Simulation summary

Q: What does DFT (r2SCAN) give for Rb<sub>3</sub>Dy<sub>2</sub>TmO<sub>6</sub> (C2/m)?
A: The nearest-neighbour Tm–O distance is 2.27 Å, the nearest-neighbour Dy–O distance is 2.31 Å and the nearest-neighbour Rb–O distance is 2.90 Å.

Q: What does DFT (r2SCAN) give for BaZrO<sub>3</sub> (I4/mcm)?
A: The mean Bader charge on barium atoms is 1.58 e, the mean Bader charge on zirconium atoms is 2.64 e and the mean Bader charge on oxygen atoms is -1.41 e.

Task: estimate the DFT (r2SCAN) result for KMoTeO<sub>6</sub> (P-31c).
Answer: energy above the ground-state hull 92 meV/atom, cohesion energy 4.54 eV atom⁻¹, volumetric mass density 4.19 g/cm^3 and formation energy per atom including spin-orbit coupling -1.668 eV atom⁻¹

Task: estimate the r²SCAN+rVV10 result for C<sub>12</sub>H<sub>16</sub>N<sub>6</sub>NiO<sub>2</sub>S<sub>2</sub> (P-1).
Answer: energy above the ground-state hull 201 meV/atom, cohesion energy 4.67 eV atom⁻¹ and volumetric mass density 1.65 g/cm^3